Calculated properties

orthorhombic Ga5AlP5Sb [Pmm2], Sn_P defect (site 2 of 5), doped with 20% tin by TASK -> calculated energy of the lowest unoccupied state relative to the highest occupied state 0.000 eV
kesterite-type Cu2ZnGeTe4, Ca_Cu defect (site 2 of 2), 1 of 8 replaced by HSE06 -> calculated energy of the lowest unoccupied state relative to the highest occupied state 0.000 eV
monoclinic Hg7Se2Te5 [Cm] by HSE06 -> calculated energy of the lowest unoccupied state relative to the highest occupied state 0.060 eV
SnGe5 [P63mc], neutral Ge vacancy (site 4 of 5), 48-atom cell by HISS (remark: doubtful: the moment doesn't fit the electron count, so bands are partly filled on this k-mesh) -> calculated energy of the lowest unoccupied state relative to the highest occupied state 0.000 eV, net spin magnetic moment per cell 1.5 μ_B, largest on-site spin moment 0.249 μ_B